monoclinic TiSiN₂O in Cc, neutral Si vacancy, 30-atom cell, from the pure elements by PBEsol → formation energy 10.0 eV